Computed values

Compound	Space group	Case	Functional	Remark	net magnetic moment μ [μ_B/atom]
Ba1 Hf1 O6 V2	P4/mmm	-	DFT-PBEsol	-	0.37
Bi1 Co1 O3	Pm-3m	-	SCAN+rVV10	-	0.00
S2 Se2 Sn1 V1	P-3m1	-	DFT-r2SCAN	-	0.17
Cr3FeCo4	I4/mmm	+3% biaxial strain in the (001) plane, other dimensions held	DFT-r2SCAN	doubtful	0.00